DFT results

When solid Fe(C7H7O2)2 (C7H7O2 has SMILES COC([O-])=C1C=CC=C1) (molecular solid, C2/c, 4 f.u. per primitive cell) is calculated with rev-vdW-DF2 (remark: this method missed its lab check on differences between like compounds; this functional's sublimation energies depend on the pseudopotentials), the sublimation energy excluding zero-point and thermal contributions is 128.4 kJ/mol, the ΔH$_{subl}$ at 298 K (est., static energy less 2RT) is 123.4 kJ/mol, the static sublimation energy without molecular relaxation is 142.0 kJ/mol and the energy change on relaxing an isolated molecule from its crystal geometry is -13.7 kJ/mol.

When solid W(C9H14N2)(CO)5 (C9H14N2 has SMILES C=CCN1[C-]=[N+](CC=C)CC1) (molecular solid, P21/c, 4 f.u. per primitive cell) is calculated with rev-vdW-DF2 (remark: this method missed its lab check on differences between like compounds; this functional's sublimation energies depend on the pseudopotentials), the sublimation energy excluding zero-point and thermal contributions is 131.0 kJ/mol, the enthalpy change on sublimation at 298 K is 125.8 kJ/mol, the static sublimation energy without molecular relaxation is 135.2 kJ/mol and the energy change on relaxing an isolated molecule from its crystal geometry is -4.2 kJ/mol.

We ran r2SCAN-D4//rev-vdW-DF2 on the sublimation Li2(C11H25N2Si)2(s) → Li2(C11H25N2Si)2(g) (C11H25N2Si has SMILES CC(C)[N-][Si](C)(C)CN1CCCCC1) (molecular solid, C2/c, 2 f.u. per primitive cell) (remark: the same calculation in rev-vdW-DF2 missed its lab check on differences between like compounds) and found that its sublimation energy excluding zero-point and thermal contributions is 138.6 kJ/mol, its ΔH$_{subl}$ at 298 K (est., static energy less 2RT) is 133.7 kJ/mol and its D4 dispersion contribution to the static sublimation energy is 97.8 kJ/mol.

We ran PBE0-D4//rev-vdW-DF2 on the sublimation Mg2(C9H21Si2)4(s) → Mg2(C9H21Si2)4(g) (C9H21Si2 has SMILES C[Si](C)(C)C=C[CH-][Si](C)(C)C) (molecular lattice, space group P21, primitive-cell Z = 2) (remark: the same calculation in rev-vdW-DF2 missed its lab check on differences between like compounds) and found that its sublimation energy excluding zero-point and thermal contributions is 175.0 kJ/mol, its ΔH$_{subl}$ at 298 K (est., static energy less 2RT) is 170.1 kJ/mol and its D4 dispersion contribution to the static sublimation energy is 214.1 kJ/mol.

When the sublimation 1/3 Zn3(C5H12N3)3(Et)3(s) → ZnC7H17N3(g) (C5H12N3 has SMILES CN(C)C(=[N-])N(C)C) (molecular crystal, space group P-1, 2 formula units per primitive cell) is calculated with PBE0-D4//rev-vdW-DF2 (remark: the same calculation in rev-vdW-DF2 missed its lab check on differences between like compounds), the sublimation energy excluding zero-point and thermal contributions is 147.8 kJ/mol and the ΔH$_{subl}$ at 298 K (est., static energy less 2RT) is 142.8 kJ/mol.

When solid Fe2(C4H8S2)(CO)6 (C4H8S2 has SMILES CCC([S-])C[S-]) (molecular crystal, space group P-1, 4 formula units per primitive cell, an ordered model of a disordered crystal) is calculated with rev-vdW-DF2 (remark: this method missed its lab check on differences between like compounds; this functional's sublimation energies depend on the pseudopotentials), the sublimation energy excluding zero-point and thermal contributions is 102.1 kJ/mol, the ΔH$_{subl}$ at 298 K (est., static energy less 2RT) is 97.1 kJ/mol, the static sublimation energy without molecular relaxation is 107.2 kJ/mol and the energy change on relaxing an isolated molecule from its crystal geometry is -5.1 kJ/mol.

We ran r2SCAN+rVV10//rev-vdW-DF2 on solid Hf(C9H19O4Si2)2(OSiMe3)2 (C9H19O4Si2 has SMILES C[Si](C)(C)OC(=O)C=C([O-])O[Si](C)(C)C) (molecular crystal, space group C2/c, 2 formula units per primitive cell, hypothetical packing copied from the Zr analogue) (remark: the same calculation in rev-vdW-DF2 missed its lab check on differences between like compounds) and found that its sublimation energy excluding zero-point and thermal contributions is 168.4 kJ/mol and its enthalpy change on sublimation at 298 K is 163.9 kJ/mol.

When solid Sc(C9H15O2)3 (C9H15O2 has SMILES CCCCC(C(C)=O)=C(C)[O-]) (P$\bar{1}$ molecular solid, 2 f.u. in each primitive cell, hypothetical packing borrowed from the analogous cobalt compound) is calculated with r2SCAN+rVV10//rev-vdW-DF2 (remark: the same calculation in rev-vdW-DF2 missed its lab check on differences between like compounds), the sublimation energy excluding zero-point and thermal contributions is 200.8 kJ/mol and the ΔH$_{subl}$ at 298 K (est., static energy less 2RT) is 195.8 kJ/mol.